DFT results

(10-10)-oriented CaNd5In3 surface (P-62m)
functional: DFT (r2SCAN)
remark: on the CaNdIn side of (10−10), O next to Ca, H to Ca and In
kinetic barrier to dissociation of surface-bound H2O with the r2SCAN meta-GGA: 0.21 eV
r2SCAN saddle-point energy for H2O dissociation: -0.758 eV

(111)-oriented TaW3B4 surface (Pmm2)
functional: DFT (r2SCAN)
remark: on the TaWB2 side of (111), O next to Ta, H to B and Ta
kinetic barrier to dissociation of surface-bound H2O with the r2SCAN meta-GGA: 0.69 eV
r2SCAN final-state (FS) energy of H2O split into neighbouring adsorbates: -1.52 eV
r2SCAN saddle-point energy for H2O dissociation: -0.299 eV

(100)-oriented LiRu2B2 surface (P4/mbm)
functional: DFT (r2SCAN)
remark: on (100), O next to Li and Ru, H to Ru
kinetic barrier to dissociation of surface-bound H2O with the r2SCAN meta-GGA: 0.76 eV
r2SCAN final-state (FS) energy of H2O split into neighbouring adsorbates: -1.24 eV
r2SCAN saddle-point energy for H2O dissociation: -0.096 eV

(011)-oriented Y3Cu11 surface (Immm)
functional: DFT (r2SCAN)
remark: on (011), O next to Y, H to Cu and Y
kinetic barrier to dissociation of surface-bound H2O with the r2SCAN meta-GGA: 0.41 eV
r2SCAN saddle-point energy for H2O dissociation: -0.49 eV
r2SCAN final-state (FS) energy of H2O split into neighbouring adsorbates: -2.41 eV

(100)-oriented Mn5Ga6 surface (C2/m)
functional: DFT (r2SCAN)
remark: on (100), next to Mn
kinetic barrier to dissociation of surface-bound H2O with the r2SCAN meta-GGA: 1.11 eV
H2O dissociation barrier starting from the gas-phase molecule at the r2SCAN level: 0.69 eV
r2SCAN saddle-point energy for H2O dissociation: 0.689 eV

(11-20)-oriented ScTaN2 surface (P63/mmc)
functional: DFT (r2SCAN)
remark: on (11−20), O next to Sc and Ta, H to Ta
kinetic barrier to dissociation of surface-bound H2O with the r2SCAN meta-GGA: 0.02 eV

(12-1)-oriented MgZr6N surface (P-1)
functional: DFT (r2SCAN)
remark: on (12−1), next to Zr
kinetic barrier to dissociation of surface-bound H2O with the r2SCAN meta-GGA: 0.21 eV
r2SCAN saddle-point energy for H2O dissociation: -0.726 eV
r2SCAN final-state (FS) energy of H2O split into neighbouring adsorbates: -3.31 eV

(001)-oriented ZrGeSb surface (P4/nmm)
functional: DFT (r2SCAN)
remark: on (001), O next to Zr, H to Sb
kinetic barrier to dissociation of surface-bound H2O with the r2SCAN meta-GGA: 1.09 eV
H2O dissociation barrier starting from the gas-phase molecule at the r2SCAN level: 0.85 eV
r2SCAN final-state (FS) energy of H2O split into neighbouring adsorbates: 0.28 eV
r2SCAN saddle-point energy for H2O dissociation: 0.85 eV